## (310) HoPtSb surface (space group F-43m, cubic)
r²SCAN+rVV10 results
surface energy γ: 1.59 J/m^2

## (10-1) Na2CuFeO4 surface (space group P2/m, monoclinic)
r²SCAN+U results
remark: may be polar
surface energy γ: 0.72 J/m^2

## Pd4Ta2O9 (space group P-3c1), (01-11) surface
r²SCAN+U results
remark: perhaps lowered by a distortion
surface energy γ: 0.81 J/m^2

## (110) Pd2CuBe surface (space group P4/mmm, tetragonal)
r2SCAN results
surface energy γ: 1.76 J/m^2

## ZrMnSi2 (space group Immm), (112) surface
r2SCAN results
surface energy γ: 2.01 J/m^2

## (111) double perovskite Ba2NiMoO6 surface
r²SCAN+U results
surface energy γ: 1.04 J/m^2

## BaGe6N8 (space group Imm2), (110) surface
r2SCAN results
surface energy γ: 1.52 J/m^2

## LiBiSnTe3 (space group Imm2), (105) surface
r²SCAN+rVV10 results
surface energy γ: 0.36 J/m^2